When ordered Ga₀.₈Al₀.₂As₀.₆Sb₀.₄ in Cm, monoclinic is calculated with revPBE+D3(BJ) (remark: doubtful: it includes the strain energy of another functional's geometry), the energy of formation is -0.18 eV/atom.

When rock-salt PbTe in Fm-3m is calculated with GGA-PBEsol, the energy of formation is -0.37 eV/atom. When it is measured, the formation enthalpy is -16.5 kcal/mol (NaCl type, 298 K).

We ran GGA-PBE on Cl₄Cs₆O in R3̄c, rhombohedral (remark: doubtful: it includes the strain energy of another functional's geometry) and found that its energy of formation is -1.70 eV/atom.

When AlCuRu₂ in Pmn2₁, orthorhombic is calculated with GGA-PBEsol, the energy of formation is -0.08 eV/atom.

We ran GGA-PBEsol on ordered HfGe₀.₅Si₀.₅O₄ in I4̄, tetragonal and found that its energy of formation is -2.98 eV/atom.

When AsCd₂Cl in P3m1, trigonal is calculated with MACE-MPA-0+D3(BJ) (machine-learned potential) (remark: doubtful: it relaxed to a cell whose proportions differ from the given one's by over 8%), the energy of formation is -0.35 eV/atom.

When ordered InTe₀.₂₅S₀.₂₅Se₀.₅ in Cm, monoclinic is calculated with PET-MAD-S 1.6+D3(BJ) (machine-learned potential), the energy of formation is -0.62 eV/atom.

When CoNiRu in P2₁/m, monoclinic is calculated with vdW-DF (remark: doubtful: it includes the strain energy of another functional's geometry), the energy of formation is 0.19 eV/atom.

We ran r²SCAN on Al₂PtTa in Pmc2₁, orthorhombic (remark: doubtful: it includes the strain energy of another functional's geometry) and found that its energy of formation is -0.49 eV/atom.

We ran MACE-MPA-0 (machine-learned potential) on AlInN₆Sc₄ in Cmmm, orthorhombic and found that its energy of formation is -1.37 eV/atom.

When a two-dimensional structure of 3R-tungsten disulphide (1L) is calculated with MACE-MPA-0+D3(BJ) (machine-learned potential), the energy of formation is -0.86 eV/atom.

We ran GGA-PBE on ordered W₀.₅Mo₀.₅Se₁.₅Te₀.₅ in Pmc2₁, orthorhombic (remark: doubtful: it includes the strain energy of another functional's geometry) and found that its energy of formation is -0.48 eV/atom.

We ran GGA-PBE on a two-dimensional structure of NbSSe in P6₃mc, hexagonal (1L) (remark: doubtful: it includes the strain energy of another functional's geometry) and found that its energy of formation is -0.97 eV/atom.

We ran GGA-PBE on Ag₃PbSi₂Y₃ in P6̄, hexagonal and found that its energy of formation is -0.52 eV/atom.

We ran PET-OMAD-S (machine-learned potential) on NbSi₄Y in Amm2, orthorhombic and found that its energy of formation is -0.59 eV/atom.

When Li2Sr2CTe in Pmn21 is calculated with GGA-PBEsol, the energy of formation is -0.30 eV/atom.

When Ga₃In₂N₈Y₃ in Cm, monoclinic is calculated with GGA-PBEsol, the energy of formation is -0.62 eV/atom.

We ran MACE-MPA-0 (machine-learned potential) on 1H-AlCaSi and found that its energy of formation is -0.40 eV/atom.

We ran GGA-PBEsol on ordered BaGe₀.₅Si₀.₅ in Amm2, orthorhombic and found that its energy of formation is -0.55 eV/atom.

We ran GGA-PBE on chalcopyrite ZGP (remark: doubtful: it includes the strain energy of another functional's geometry) and found that its energy of formation is -0.21 eV/atom. Experimentally, ZnGeP2 (I-42d) has a formation enthalpy of -96.7 kJ/mol.

We ran r²SCAN on CoCu₃ in C2/c, monoclinic (remark: doubtful: it includes the strain energy of another functional's geometry) and found that its energy of formation is 0.11 eV/atom.

We ran r²SCAN on ordered Hf₀.₅Ti₀.₅MoSi₂ in C2/m, monoclinic and found that its energy of formation is -0.39 eV/atom.

We ran GGA-PBE on Al₄Co₃Mn₄NiSi₄ in P4̄3m, cubic and found that its energy of formation is -0.43 eV/atom.

When ordered Cd₀.₂₅Zn₀.₇₅Se₀.₅Te₀.₅ in Cmm2, orthorhombic is calculated with r²SCAN, the energy of formation is -0.66 eV/atom.

We ran LDA on AlAsCoNi in Pmc2₁, orthorhombic and found that its energy of formation is -0.45 eV/atom.

We ran GGA-PBEsol on CaGe₂O₆Sn₃ in Cm, monoclinic and found that its energy of formation is -1.51 eV/atom.

When defect chalcopyrite zinc gallium selenide is calculated with GGA-PBEsol, the energy of formation is -0.62 eV/atom.

When CoFeNiPt in Imm2, orthorhombic is calculated with PET-OMat-S (machine-learned potential), the energy of formation is -0.09 eV/atom.

We ran PET-OMAD-S (machine-learned potential) on ordered Zr₀.₅Ti₀.₅Si in Pmc2₁, orthorhombic and found that its energy of formation is -0.91 eV/atom.

We ran GGA-PBE on a sheet of NbWTe2S2 (remark: doubtful: it includes the strain energy of another functional's geometry) and found that its energy of formation is -0.58 eV/atom.

When C40 chromium disilicide is calculated with SevenNet-0 (machine-learned potential), the energy of formation is -0.41 eV/atom. Experimentally, it has a formation enthalpy of -23 kcal/mol (298 K).

We ran SevenNet-0+D3(BJ) (machine-learned potential) on Ga2AlSb3 in P3m1 and found that its energy of formation is -0.09 eV/atom.